Computed values

Pt2CuIn4 [R-3m, #166], (10-11) face, 3.7 Å thick film by r²SCAN -> average nearest-neighbour interatomic distance 2.654 Å, extent of the slab's atomic coordinates along the surface normal 1.858 Å, minimum interatomic distance 2.616 Å
ordered ZnSe0.2Te0.8 [Cm, #8], (0 1 0) face, 6.4 Å thick film by r²SCAN -> average nearest-neighbour interatomic distance 2.526 Å, extent of the slab's atomic coordinates along the surface normal 4.691 Å, minimum interatomic distance 2.391 Å
InGa2As2Sb [Imm2, #44], (1 0 0) face, 6.3 Å thick film by r²SCAN -> average nearest-neighbour interatomic distance 2.515 Å, extent of the slab's atomic coordinates along the surface normal 5.028 Å, minimum interatomic distance 2.430 Å
PbFCl-type YSF, (1 0 0) face, 9.3 Å thick film by HSE06 -> average nearest-neighbour interatomic distance 2.466 Å, extent of the slab's atomic coordinates along the surface normal 9.393 Å, minimum interatomic distance 2.200 Å
Ta2NbMo3 [P4/mmm, #123], (1 1 0) face, 9.0 Å thick film by r²SCAN -> average nearest-neighbour interatomic distance 2.721 Å, extent of the slab's atomic coordinates along the surface normal 6.768 Å, minimum interatomic distance 2.695 Å
Fe2Ir3Zn [P4/mmm, #123], (1 1 0) face, 7.6 Å thick film by GGA-PBEsol -> average nearest-neighbour interatomic distance 2.527 Å, extent of the slab's atomic coordinates along the surface normal 6.142 Å, minimum interatomic distance 2.463 Å
Ir3Rh [Pm-3m, #221], (1 1 1) face, 17.6 Å thick film by r²SCAN -> average nearest-neighbour interatomic distance 2.684 Å, extent of the slab's atomic coordinates along the surface normal 15.41 Å, minimum interatomic distance 2.666 Å
Cu2CdSiSSe3 [Cm, #8], (0 1 0) face, 11.9 Å thick film by HSE06 -> average nearest-neighbour interatomic distance 2.285 Å, extent of the slab's atomic coordinates along the surface normal 12.12 Å, minimum interatomic distance 2.154 Å
TiCoAl2, (11-20) film, about 8 Å thick (on the ordered crystal's own axes), with Cu for the outermost Al by GGA-PBEsol -> average nearest-neighbour interatomic distance 2.455 Å, out-of-plane distance between the outermost atoms 7.073 Å, substituent–host nearest-neighbor distance in the film 2.497 Å
Co2Ge3O8 [C2/m, #12], (1 0 0) face, 14.3 Å thick film by HSE06 -> average nearest-neighbour interatomic distance 1.880 Å, extent of the slab's atomic coordinates along the surface normal 12.79 Å, minimum interatomic distance 1.849 Å
VFe2Pt3 [P4/mmm], (110) surface, 7.6 Å film by r²SCAN (remark: doubtful) -> average nearest-neighbour interatomic distance 2.640 Å, extent of the slab's atomic coordinates along the surface normal 5.992 Å, minimum interatomic distance 2.601 Å
TaPdZn2 [P4/mmm, #123], (1 1 0) face, 4.1 Å thick film by r²SCAN -> average nearest-neighbour interatomic distance 2.613 Å, extent of the slab's atomic coordinates along the surface normal 2.125 Å, minimum interatomic distance 2.582 Å